Computed values

With r2SCAN+rVV10, we obtain for tetragonal Hg1 Li3 Sb4 Sr2 in P$\bar{4}$m2 a wavelength of the dip in reflectivity of 610 nm and a reflectance R(λ$_{dip}$) of 31 %. With r2SCAN+U, we obtain for rhombohedral Fe1 Ni2 O6 Sn1 in R3 a stiffness coefficient c$_{11}$ of 308 GPa, a stiffness coefficient c$_{12}$ of 165 GPa, a stiffness coefficient c$_{13}$ of 134 GPa, a stiffness coefficient c$_{33}$ of 277 GPa, a stiffness coefficient c$_{44}$ of 70.7 GPa and a stiffness coefficient c$_{14}$ of -1.9 GPa. Calculations on orthorhombic Fe2 Ge1 Ru1 in Pmmm with r²SCAN yield a 450 nm reflectance of 56 %, a 550 nm reflectance of 55 %, a 633 nm reflectance of 56 % and a 650 nm reflectance of 56 %. Calculations on rhombohedral Bi1 La6 O12 in R$\bar{3}$ with r²SCAN yield a mean atomic volume of 16.6 Å³ per atom. With r²SCAN, we obtain for cubic As4 Cu12 S13 in I$\bar{4}$3m an average QTAIM atomic volume of Cu of 13.8 Å^3, an average QTAIM atomic volume of As of 19.7 Å^3 and an average QTAIM atomic volume of S of 21.4 Å^3. Calculations on trigonal Co1 S1 Te1 in P3m1 with r2SCAN+rVV10 yield a V$_{zz}$(Co) of 2.07 ×10²¹ V/m², a (V$_{xx}$ − V$_{yy}$)/V$_{zz}$ at the Co site of 0.00, a magnitude of C$_Q$(Co) of 21.0 MHz, a highest Co NQR frequency of 4.50 MHz, a V$_{zz}$(Te) of -13.3 ×10²¹ V/m² and a (V$_{xx}$ − V$_{yy}$)/V$_{zz}$ at the Te site of 0.00. Calculations on monoclinic C$_{28}$H$_{18}$Br$_4$CuF$_2$N$_2$O$_2$ in C2 with r2SCAN+rVV10 shifted to the HSE06 gap yield a photon energy at which the direct absorption coefficient reaches 1 μm⁻¹ of 2.97 eV, a calculated blueshift of the absorption onset from the bandgap of 0.01 eV, a photon energy at which the direct absorption coefficient reaches 10 μm⁻¹ of 3.92 eV, a direct absorption coefficient at 589 nm of 0.00 per μm and a theoretical maximum power conversion efficiency of a 0.5 μm thick solar cell from direct absorption of 1.8 %. With r²SCAN, we obtain for tetragonal Cs3 F4 Rb1 in I4/mmm a m$_e$* of 0.44 m₀. Calculations on MgRh5Al4 in P4/mmm with r²SCAN yield a bulk elastic modulus of 190 GPa. Calculations on hexagonal Se2 V1 in P6$_3$/mmc with r2SCAN+rVV10 yield a nearest-neighbour V–Se distance of 2.49 Å. Calculations on orthorhombic Pd1 Sn1 Sr1 in Pnma with r²SCAN yield a stiffness coefficient c$_{44}$ of 37.3 GPa, a stiffness coefficient c$_{55}$ of 21.6 GPa and a stiffness coefficient c$_{66}$ of 21.0 GPa. With r²SCAN, we obtain for NdCoGa in Pnma a Nd 5d orbital occupancy per atom of 2.4, a neodymium 5d band centre (filled states only, Fermi level at zero) of -1.94 eV, a Co 3d orbital occupancy per atom of 7.7, a cobalt 3d band centre (filled states only, Fermi level at zero) of -2.01 eV, a Ga 4s orbital occupancy per atom of 1.2 and a gallium 4s band centre (filled states only, Fermi level at zero) of -6.47 eV. Calculations on orthorhombic Ni5 Pt1 in Cmmm with r²SCAN yield a magnetic moment on the platinum atom of 0.34 Bohr magnetons. Calculations on triclinic C$_{13}$H$_{15}$N$_3$O$_5$ in P$\bar{1}$ with r2SCAN+rVV10 yield a nearest-neighbour H–O distance of 0.98 Å, a nearest-neighbour H–N distance of 1.01 Å, a nearest-neighbour C–H distance of 1.08 Å, a nearest-neighbour C–O distance of 1.25 Å, a nearest-neighbour C–N distance of 1.33 Å and a d$_{NN}$(C–C) of 1.37 Å. Calculations on monoclinic Ga8 Pt2 Rh1 in C2/m with r²SCAN yield a V$_{zz}$(Rh) of 4.86 ×10²¹ V/m² and a (V$_{xx}$ − V$_{yy}$)/V$_{zz}$ at the Rh site of 0.30. With r²SCAN, we obtain for orthorhombic B4 La1 Ru1 in Pbam a formation enthalpy of -0.52 eV atom⁻¹. With r²SCAN, we obtain for tetragonal Ag1 Pd1 Y2 in P4/mmm a CIELAB lightness L* of 73, a CIE 1976 a* coordinate of -1, a yellowness (b*) of 17 and a CIELAB chroma C* of 17. Calculations on TaPd8Al2 in Immm with r²SCAN (remark: metallic, and in good metals electrons carry most of the heat) yield a bulk modulus divided by modulus of rigidity of 2.58, a longitudinal elastic wave velocity (v$_l$) of 5.03 km s⁻¹, a v$_t$ of 2.54 km s⁻¹, an average elastic wave velocity v$_m$ of 2.85 km s⁻¹, a T$_D$ of 343 K and a glass limit of κ$_{lat}$ of 0.92 W/mK. Calculations on rhombohedral Hf2 Mn1 V3 in R$\bar{3}$m with r²SCAN yield an ε$_2$^inter(0.5 eV) of 82, an ε$_2$^inter(0.75 eV) of 42, an ε$_2$^inter(1 eV) of 31, an ε$_2$^inter(1.25 eV) of 36, an ε$_2$^inter(1.5 eV) of 37 and an ε$_2$^inter(2 eV) of 33. With r2SCAN+U, we obtain for triclinic Ni1 O2 Se1 in P1 a calculated bandgap energy of 1.90 eV. Calculations on orthorhombic C$_2$H$_8$N$_2$S$_2$Zn$_2$ in Pbca with r2SCAN+rVV10 yield an energy above the convex hull of 50 meV/atom, a cohesive energy per atom of 3.74 eV atom⁻¹ and a theoretical density of 2.55 g/cc. With r²SCAN, we obtain for Sc6C2O3N in C2/m a stiffness coefficient c$_{44}$ of 130 GPa, a stiffness coefficient c$_{55}$ of 129 GPa, a stiffness coefficient c$_{66}$ of 144 GPa, a stiffness coefficient c$_{15}$ of 9.2 GPa, a stiffness coefficient c$_{25}$ of -9.7 GPa and a stiffness coefficient c$_{35}$ of 0.0 GPa. Calculations on Ba4Bi2S in I4/mmm with r2SCAN+rVV10 yield a shear elastic modulus of 14.7 GPa, a modulus of elasticity in tension of 37.9 GPa, a negative ratio of transverse to axial strain of 0.29, a theoretical density of 5.36 g/cc, a bulk modulus (K) of 30.0 GPa and a universal elastic anisotropy index of 2.2. With r²SCAN, we obtain for cubic Ag7 As1 in Fm$\bar{3}$m a mean atomic volume of 17.5 Å³ per atom. Calculations on tetragonal Fe1 Ga1 Mg1 in P4/nmm with r²SCAN yield an optical absorption per unit volume of a small spherical particle in water between 400 and 700 nm of 18 μm²/μm³ and an optical absorption per unit volume of a small spherical particle in water between 700 and 1350 nm of 6.0 μm²/μm³. With r²SCAN, we obtain for Ra2SmBiO6 in Fm-3m a m$_e$* of 0.44 m₀. Calculations on tetragonal Ce1 Cu2 F8 Tl1 in I422 with r2SCAN+U yield an in-plane (ab) hole effective mass of 27 m₀ and an effective hole mass along the crystallographic c axis of 11 m₀. With HSE06, we obtain for K2La2PaSe6 in C2/m a calculated minimum direct band gap of 2.17 eV. With r²SCAN, we obtain for monoclinic C3 Mo1 Ti2 W1 in Cm an electronic DOS at the Fermi energy of 0.34 per eV per atom. With r²SCAN, we obtain for monoclinic Sc3 Se1 Te1 in P2$_1$/m an electronic DOS at the Fermi energy of 0.60 per eV per atom. With r²SCAN, we obtain for monoclinic Ba2 Nb1 O6 Pu1 in C2/m a mean atomic volume of 15.7 Å³ per atom. With r²SCAN, we obtain for Zr2Pd2CuAgIn2 in P-4m2 an Ag 4d orbital occupancy per atom of 9.7, a silver 4d band centre (filled states only, Fermi level at zero) of -5.53 eV, an In 5s orbital occupancy per atom of 1.2, an indium 5s band centre (filled states only, Fermi level at zero) of -6.40 eV, an In 5p orbital occupancy per atom of 2.6 and an indium 5p band centre (filled states only, Fermi level at zero) of -2.89 eV.